Q: What does LDA give for Zn6SSe3Te2 (space group P3m1)?
A: The formation energy from the elements is -0.6 eV atom⁻¹.

Q: What does PBE+D3(BJ) give for a sheet of ordered In0.5Ga0.5S (remark: doubtful: it includes the strain energy of another functional's geometry)?
A: The formation energy from the elements is -0.6 eV atom⁻¹.

Task: estimate the PBEsol result for monoclinic ZrSnO4 (space group Pc).
Answer: formation energy from the elements -2.6 eV atom⁻¹

Q: What does PET-OMat-S (machine-learned potential) give for tetragonal Ru2Cu (space group P4/mmm)?
A: The formation energy from the elements is 1.1 eV atom⁻¹.